When the (101) facet of Ca3Y [P4/nmm] (11.1 Å thick layer) is calculated with v2-sregTM, the work function is 2.8 eV.

When Pb2Rh [I4/mcm] is calculated with r2SCAN, the computed band gap is 0.0 eV. Experiment gives it a band gap of 0 eV (C16, a metal, no gap).

We ran r2SCAN on a neutral In vacancy in InGa4AlAs6 [Pm] (48-atom cell, from the pure elements) and found that its formation energy is 3.4 eV.

When a sheet of InGa3Se4 is calculated with LDA (remark: doubtful), the ionization energy is 5.8 eV.

We ran SG4 on Pt substituting for Au in Ti3Ni2Au3 [P-62m] (1 in 9) and found that its density of states within about 0.4 eV of the Fermi level is 0.904 states/eV per atom.

We ran PBEsol on a neutral tantalum-on-cobalt antisite defect in a sheet of Co2PdSe12Ta4 (relative to the pure elements, supercell of 38 atoms) (remark: doubtful) and found that its formation energy is 0.4 eV.

We ran r2SCAN on the (010) facet of ordered Bi2S2.5Se0.5 [C2/m] (8.1 Å thick layer) and found that its ionization energy is 5.5 eV.

We ran HSE06 on the (110) surface of TaPt [P4/nmm] (11.8 Å film) and found that its computed band gap is 0.0 eV. Measurements on bulk TaPt (phase not stated) find a band gap of 0 eV (a metal, no gap).

We ran HSE06 on a neutral iridium-on-vanadium antisite defect in Al2Ir2Mn2TaV [P-4m2] (32-atom simulation cell) and found that its density of states within about 0.4 eV of the Fermi level is 0.024 states/eV per atom.

When a sheet of Mo2SSe2Te [Cm] (2 layers) is calculated with r²SCAN+D3(BJ) (remark: doubtful), the electron affinity is 4.2 eV.

We ran LDA on S2SeY2 [Immm] and found that its mean electron effective mass is 0.39 m_e.

When the (10-10) facet of CoPt2 [P-62m] (18.9 Å thick layer) is calculated with LDA (remark: doubtful: it includes the strain energy of another functional's geometry), the surface energy is 2.5 J/m2.